With r2SCAN meta-GGA, we obtain for the (100) surface of Ta4Ru (I4/m) (7.2 Å film) a work function φ of 3.86 eV.

With HSE06 hybrid DFT, we obtain for ordered GaP₀.₇₅As₀.₂₅ (Pm) a calculated largest spacing between adjacent energy levels near the Fermi level of 1.190 eV and a calculated electronic gap between occupied and empty levels of 1.190 eV. As measured, GaP0.75As0.25 (alloy, F-43m) has a band gap of 2.12 eV (300 K, indirect, single-crystal epitaxial film, optical measurement).

Calculations on a (110)-oriented film of Al₃CuFe₂ (≈8-Å-thick layer) with DFT (PBEsol) yield a length of lattice vector a of 4.100 Å, a lattice constant b of 8.476 Å, an average nearest-neighbor distance of 2.464 Å and a thickness t measured between outermost atomic centres of 6.437 Å.

Calculations on a neutral Hf-on-Al antisite (site 2 of 3) in HfRh6Al5 (C2/m) (36-atom cell, from the pure elements) with r2SCAN meta-GGA yield an E_form of 0.86 eV.

With r2SCAN meta-GGA, we obtain for an Au dopant on a Fe site (Au_Fe) in FeB (Cmcm) (1 of 12 replaced) a density of states N(E) averaged over approximately E_F ± 0.4 eV of 0.466 states/eV per atom, a spin polarization around the Fermi energy of -47.42 %, a total spin magnetic moment of the cell of 20.87 μ_B and a max. atomic spin moment m_s of 2.276 μ_B.

Calculations on a neutral Ni-site vacancy (V_Ni) in Ni₂PdSi₂ (P4/mbm) (cell size N_atoms = 30) with HISS yield a density of states N(E) averaged over approximately E_F ± 0.4 eV of 0.114 states/eV per atom.

With DFT (PBEsol), we obtain for a (001)-oriented surface of Pd₂Pt₈Rh (C2/m) (thickness t = 5.9 Å) a density of states N(E) averaged over approximately E_F ± 0.2 eV of 1.694 states/eV per atom.

Calculations on Sn₆SiGe₇ (R3m) with r2SCAN+rVV10 yield a ΔH_f of 0.08 eV per atom.

Calculations on an Al dopant on a vanadium site (Al_V) (site 2 of 2) in SnV₂TaS₈ (P2/m) (1 of 4 replaced) with DFT-LDA yield a density of states N(E) averaged over approximately E_F ± 0.4 eV of 0.467 states/eV per atom, a spin polarization around the Fermi energy of 51.56 %, a total spin magnetic moment of the cell of 3.267 μ_B and a max. atomic spin moment m_s of 1.321 μ_B.

Calculations on θ-CuAl₂ (I4/mcm) with r2SCAN meta-GGA yield a density of states N(E) averaged over approximately E_F ± 0.4 eV of 0.329 states/eV per atom.

Calculations on a (0001) film of Ni2AgIn2 (about 10 Å thick (on the ordered crystal's own axes), with Pd for the outermost In) with HSEsol+SOC yield a work function φ of 4.17 eV.

Calculations on a Cu dopant on an Au site (Cu_Au) (site 1 of 3) in AgAu₅Pd₂ (Pbam) (1 of 20 replaced) with vdW-DF2 yield a density of states N(E) averaged over approximately E_F ± 0.4 eV of 0.380 states/eV per atom.

With HSE06 hybrid DFT, we obtain for a (001)-oriented surface of NiScMg (Cmcm) (thickness t = 9.4 Å) a density of states N(E) averaged over approximately E_F ± 0.2 eV of 0.612 states/eV per atom.

Calculations on ordered MgAl₀.₅In₁.₅Te₄ (C2) with WC yield an electron effective mass of 0.14 mₑ.

With r2SCAN meta-GGA, we obtain for Sn₄In₆Pd₅AgCu₈ (Pm) an average bond length from Ag to its 10 closest atoms of 2.860 Å and an average bond length from Pd to its 10 closest atoms of 2.818 Å.

With r2SCAN meta-GGA, we obtain for a neutral La-site vacancy (V_La) (3-fold site) in LaB₂C (R-3m) (48-atom supercell, elemental reference states) an E_form of 5.07 eV.

With r2SCAN meta-GGA, we obtain for the neutral O interstitial (Oᵢ) in Mo₆WTa₅ (Immm) (24-atom supercell, elemental reference states) an E_form of -1.35 eV.

With PET-MAD-S 1.6+D3(BJ) (machine-learned potential), we obtain for In₂CaTeS₃ (C2) a highest zone-center phonon frequency of the computed cell of 343.4 1/cm.

Calculations on GaAlIn₄Zr₆ (I4/mmm) with DFT-LDA (remark: doubtful: it includes the strain energy of another functional's geometry) yield a mixing enthalpy with respect to P4/mmm Zr₃In₂Al and P4/mmm Zr₃In₂Ga of 2.917 meV/atom.

With DFT (PBEsol), we obtain for a (010)-oriented surface of Ni₃PdCo (Cm) (thickness t = 6.4 Å) a density of states N(E) averaged over approximately E_F ± 0.2 eV of 1.407 states/eV per atom, a spin polarization around the Fermi energy of -75.94 % and a max. atomic spin moment m_s of 2.025 μ_B.

With r2SCAN meta-GGA, we obtain for a (100)-oriented surface of SnMgCs₂Te₄ (I-42m) (thickness t = 13.6 Å) a γ_surf of 0.18 J m-2.

Calculations on a (010)-oriented surface of Ag₃SeF₂ (Immm) (thickness t = 5.2 Å) with DFT (PBEsol) yield a density of states N(E) averaged over approximately E_F ± 0.2 eV of 0.250 states/eV per atom.

With r2SCAN+SOC, we obtain for a C dopant on a B site (C_B) in YB₆ (Pm-3m) (1 of 24 replaced) (remark: doubtful: it includes the strain energy of another functional's geometry) a substitution energy of 1.46 eV.

Calculations on a (001)-oriented surface of Ag₃Au₄La₂ (Fmmm) (thickness t = 7.2 Å) with r2SCAN meta-GGA (remark: doubtful) yield a density of states N(E) averaged over approximately E_F ± 0.2 eV of 0.471 states/eV per atom.